Simulation summary

With HSE06, we obtain for ReAu₃Cu in C2/c (remark: doubtful) a volume of 16.2 Å³ per atom.

Calculations on MgPd₂Ag in F4̄3m with HSE06 yield a density of states within about 0.2 eV of the Fermi level of 0.289 states/eV per atom, a mean Fermi velocity of 9.383 10⁵ m/s and an energy relative to the P4/mmm structure of 95.90 meV/atom.

Calculations on ZrTiTe₄ in P2/m ((100) biaxial strain, ε_∥ = +2.4%, ε_⊥ = 0) with rev-vdW-DF2 yield an energy relative to the unstrained cell of 8.734 meV/atom and a mean in-plane stress, positive in tension of 2.093 GPa.

With r²SCAN, we obtain for chalcopyrite ZnSiAs₂ (+3.6% [001] uniaxial strain) a volume of 21.8 Å³ per atom.

Calculations on Zr₃SSe₃Te₂ in P3m1 with r²SCAN+D3(BJ) yield a volume of 26.8 Å³ per atom.

Calculations on Zn₂Ge₂PAs₃ in P1 (P1-ordered) with r²SCAN yield a density of 5.028 g/cm³, a mean distance to the nearest neighbour of 2.379 Å, a lattice constant a of 6.838 Å, a lattice constant b of 6.861 Å and a lattice constant c of 7.940 Å.

With HSE06, we obtain for InGa2 in I4/mmm (+2% uniaxial strain along [100]) a computed band gap of 0.00 eV.

With PBEsol, we obtain for CoAg₂Cu in P4/mmm an elastic Debye temperature of 307.5 K.

With rVV10, we obtain for 2H-NbSe2 in P63/mmc a density of states within about 0.2 eV of the Fermi level of 1.012 states/eV per atom.

Calculations on YFeB in P4/nmm (pressurized to 16 GPa) with PBEsol yield a change in volume of -18.42 %.

With rev-vdW-DF2, we obtain for SrMgSCl₂ in P2/m a formation energy of -2.10 eV per atom.

Calculations on SrNiS2O in Cmcm with r²SCAN+rVV10 yield a formation energy of -1.37 eV per atom.